Computed values

Formula & Symmetry & Method & Remark & Result \\
\hline
monoclinic Ge2Sb2Se5 & Cm & HSE06 & - & computed E_g 0.20 eV \\
tetragonal Ag2UF8 & I4/mmm & PBEsol & doubtful & orientationally averaged electronic relative permittivity ε_r,∞ 4.672; long-wavelength index of refraction (isotropic average) 2.162 \\
monoclinic Y3Co2Si3 & C2/m & r²SCAN & - & volume 18.9 Å³ per atom \\
orthorhombic Rh2Pd3Pt3 & C222 & PET-OMAD-S (machine-learned potential) & - & E_form 0.01 eV atom⁻¹ \\